Calculated properties

Formula & Space group & Case & Theory & Remark & Result \\
\hline
Ta2O4S & C2/m & at 6 GPa & PBEsol & - & lattice parameter a 8.361 Å; lattice constant b 7.368 Å; lattice constant c 5.750 Å; ρ_calc 5.458 g/cc; mean nearest-neighbour distance 1.943 Å \\
BaSrNiAsO6 & F-43m & uniaxially strained by +3% along [001], zero transverse strain & PBEsol & - & strain energy 7.001 meV per atom; σ (uniaxial, tension positive) 6.039 GPa \\
VMoN2 & P3m1 & cell parameters taken from NbMoN2 & AM05 & - & N(E) within ~0.2 eV of E_F 0.476 states/eV per atom \\
Ag2ZnSnO4 & P-3m1 & - & PBEsol & - & average volume per atom 13.8 Å³ per atom \\
Rb2GeSe3 & C2/m & (001) in-plane biaxial strain of +3%, no out-of-plane cell relaxation & PBEsol & - & computed band gap 1.50 eV \\
W2O3Te3 & Cmmm & - & PET-OMAD-S (machine-learned potential) & without LO-TO splitting & highest Γ-point phonon frequency 718 cm⁻¹ \\
Fe4Ni3 & Immm & - & PBEsol & - & lattice parameter a 2.477 Å; lattice constant b 3.497 Å; lattice constant c 17.54 Å; ρ_calc 8.730 g/cc; mean nearest-neighbour distance 2.471 Å; shortest Ni nearest-neighbour distance 2.471 Å \\
CoSi (cobalt monosilicide) & F-43m & - & SevenNet-l3i5 (machine-learned potential) & - & average volume per atom 16.6 Å³ per atom \\